{"formula": "interstitial N2 molecule in 3:1:2 amorphous In-Ga-Zn oxide (ratio In:Ga:Zn)", "xc": "DFT-r2SCAN", "remark": "a learned potential made the glass; not checked against measurements; a lower hop is often missed; one hop doesn't show how mobile it is", "σ of the lowest single-hop migration energy Em of N2 over void-adjacent sites (q = 0) [eV]": 0.83}
{"formula": "an interstitial N2 molecule in amorphous In2O3", "xc": "DFT-HSE06", "remark": "a learned potential made the glass; not checked against measurements; a lower hop is often missed; one hop doesn't show how mobile it is; the sites that gave a value needn't be typical", "σ of the lowest single-hop migration energy Em of N2 over void-adjacent sites (q = 0) [eV]": 0.55}